crystal & case & theory & remark & shift in Ru 3d core-electron binding energy (CEBE) on going from RuO$_{4}$ gas (vacuum-level zero) to the solid (Fermi-level zero) [eV] & Ru 3d core-level shift (CLS) with respect to the mean line inside the electrode [eV] & initial-state contribution to the Ru 3d core-level shift relative to the mean line inside the electrode [eV] & Ru 3d final-state shift (screening part only) relative to the electrode-interior mean [eV] \\
\hline
amorphous Al2O3 between Ru(0001) electrodes & Ru atom (bonded to 1 O at 2.14 Å and 9 Ru at 2.58 to 2.81 Å; in the electrode's outer plane) in a stack & PBEsol ΔSCF on r2SCAN geometries & atoms' shifts narrowly missed their lab check; one small model of the interface; the stack has a lower, rebuilt form & -14.73 & -0.16 & -0.07 & -0.09 \\